First-principles data

Crystal & Symmetry & Case & Functional & Computed band gap E_g [eV] \\
\hline
tetragonal IrCu & I41/amd & at the lattice parameters of IrRh & HSE03 & 0.00 \\